{"formula": "Al₁₈Ga₁₈N₃₆:Ca", "xc": "HSE06 multiphonon capture (equal parabolas, linear coupling) plus radiative capture", "log₁₀ of the hole capture coefficient C_p [cm³/s]": -6.68}